Computed values

Q: What does r²SCAN give for O<sub>9</sub>Se<sub>4</sub>Zn<sub>2</sub> (space group No. 2)?
A: The density is 4.45 g/cm³, the energy above competing phases is 66 meV/atom and the cohesive energy is 3.52 eV/atom.

Task: estimate the r²SCAN+rVV10 result for Ba(BH4)Br (space group R3m).
Answer: density 3.57 g/cm³, energy above competing phases 3 meV/atom and cohesive energy 3.68 eV/atom

Q: What does r²SCAN+rVV10 give for CaIn<sub>2</sub>Te<sub>4</sub> (space group No. 97)?
A: The density is 5.49 g/cm³, the energy above competing phases is 60 meV/atom and the cohesive energy is 3.29 eV/atom.

Q: What does r²SCAN give for BaLi<sub>6</sub>Pd (space group No. 44)?
A: The density is 2.38 g/cm³, the energy above competing phases is 37 meV/atom, the cohesive energy is 2.06 eV/atom and the states at Fermi level is 0.40 per eV per atom.